DFT results

compound & case & functional & remark & mean QTAIM (Bader) atomic charge of added Br bonded to 1 Ge [e] & average Br–Ge bond length of added Br bonded to 1 Ge [Å] \\
\hline
rutile-type GeO2(110) slab with 1.9 HBr per nm² adsorbed on its originally bare surface & 1.07 nm^2 surface supercell & r2SCAN+rVV10 & sensitive to the slab's thickness & -0.50 & 2.409 \\